- BaBi2O4 (C2/m): r2SCAN meta-GGA magnetic moment 0.00 μB/atom
- tetragonal BaTiO3 (barium titanium oxide) (P41, No. 76): DFT (PBE) magnetic moment 0.00 μB/atom
- orthorhombic CrSiO2F2 (Cmcm, No. 63): r2SCAN+rVV10 magnetic moment 0.00 μB/atom
- CoICl (Pna21): r2SCAN+rVV10 magnetic moment 0.00 μB/atom
- WOsB4 (P-6m2): DFT (PBE) magnetic moment 0.00 μB/atom
- hexagonal SrFe2Ni3 (P6/mmm, No. 191): r2SCAN meta-GGA magnetic moment 1.25 μB/atom
- monoclinic KSiO2(OH) (P21, No. 4): r2SCAN+rVV10 magnetic moment 0.00 μB/atom
- LuMnB4 (Cmmm): r2SCAN meta-GGA magnetic moment 0.00 μB/atom